Computed values

At the DFT (r2SCAN) level, an O atom (bonded to 3 Ga; 3.24 Å from the defect) at interstitial H (charge +1; as a hydroxyl; nearest metals Ga at 2.3 Å, Ga at 2.6 Å, In at 2.7 Å, Ga at 2.8 Å and In at 3.0 Å) in amorphous In-Ga-Zn-O (In:Ga:Zn = 1:2:1) (remark: not checked against measurements; a learned potential made the glass; without the cell's charged background, about 0.2 eV higher per unit of positive charge; with the core hole its sign may differ) shows an initial-state O 1s binding energy relative to the average for oxygen in the defect-free film of 0.27 eV and an O 1s BE shift (initial state only, same atom, defective minus pristine) of 0.52 eV.